compound  functional  remark  result
monolayer MoS2/NiAl (110) interface  r2SCAN+rVV10 with HSE06 band edges  this method failed a lab check: a barrier's change between two contacts, against spectra  electron barrier height 0.622 eV; hole barrier height 1.46 eV
P63/mmc Tl(10-11) on I4/mmm Na4OI2(001)  r2SCAN+rVV10 with HSE06 band edges  this method failed a lab check: a barrier's change between two metals on one substrate  electron barrier height 1.70 eV; hole barrier height 2.02 eV
ZrSeS/WS2 bilayer  r2SCAN+rVV10 with HSE06 band edges  -  CBO (top layer relative to the bottom layer) -1.03 eV
film of Ag (100) on BeAl2O4 (010)  r2SCAN+rVV10  -  shortest interfacial contact distance 2.39 angstrom; interfacial dipole shift 0.0971 eV